{"formula": "an O vacancy with added Se near the interface of amorphous SiO2 on amorphous InGaZnO4 (model 2)", "case": "1.2 Å into the amorphous InGaZnO4 from interface 1", "xc": "HSE06", "remark": "one site in one model; a metastable level; includes a wider rearrangement of the stack; this method missed its lab check", "transition level above valence band of amorphous InGaZnO4 (+1/0) [eV]": 1.24}
{"formula": "V_O–S complex near the a-Al2O3/a-InGaZnO4 interface", "case": "0.4 Å into the amorphous Al2O3 from interface 2", "xc": "HISS", "remark": "one site in one model; a metastable level in HSE06; the defect moves or rebonds away from this site; includes a wider rearrangement of the stack; its depth differs with its charge; the same calculation in HSE06 missed its lab check", "transition level above valence band of amorphous InGaZnO4 (+4/+3) [eV]": 2.47}
{"formula": "near-interface oxygen vacancy in a-HfO2/a-InGaZnO4", "case": "0.7 Å into the amorphous HfO2 from interface 2, at a site bonded to 2 Hf + 1 Zn", "xc": "r2SCAN", "remark": "one site in one model; one charge is only metastable; a lower structure may be missing; the same calculation in HSE06 missed its lab check", "transition level above valence band of amorphous InGaZnO4 (+2/0) [eV]": 2.77}